Simulation summary

Calculations on NiPt3 (No. 123) with r2SCAN meta-GGA yield a computed electronic band gap of 0.00 eV.

Calculations on Mn11Ta4O21 (No. 165) with HSE06 hybrid DFT yield a computed electronic band gap of 3.78 eV.